{"compound": "SnAu2BaSe3S", "space_group": "P1", "method": "evGW0@r2SCAN", "computed electronic band gap [eV]": 2.09}
{"compound": "SnRh3", "space_group": "Fmmm", "method": "DFT (r2SCAN)", "bulk modulus K [GPa]": 224}
{"compound": "(10-10) Zn3Ir2Ti3 surface", "space_group": "P-62m", "system": "18.1 Å thick film", "method": "r2SCAN+SOC", "remark": "doubtful: it includes the strain energy of another functional's geometry", "surface energy σ [J m-2]": 2.35}
{"compound": "NiSn2", "space_group": "I4/mcm", "method": "DFT (PBEsol)", "density of states within about 0.4 eV of the Fermi energy [states/eV per atom]": 0.456}
{"compound": "D024 Pd3Ti", "space_group": "P63/mmc", "system": "indium incorporated on the palladium sublattice (InPd) (site 2 of 2), substitution level 1/36", "method": "DFT (r2SCAN)", "density of states within about 0.4 eV of the Fermi energy [states/eV per atom]": 0.603}
{"compound": "beta-MoGe2", "space_group": "I4/mmm", "system": "yttrium incorporated on the molybdenum sublattice (YMo), substitution level 1/9", "method": "MACE-MPA-0 (machine-learned potential)", "substitutional energy [eV]": 0.20}
{"compound": "WN2", "space_group": "P6422", "method": "MACE-MPA-0 (machine-learned potential)", "ΔH_f [eV per atom]": -0.25}
{"compound": "Pt3Ti5", "space_group": "Cmmm", "system": "zinc incorporated on the platinum sublattice (ZnPt) (next to 4 Pt and 8 Ti), substitution level 1/12", "method": "hybrid DFT (HSE06)", "density of states within about 0.4 eV of the Fermi energy [states/eV per atom]": 0.728}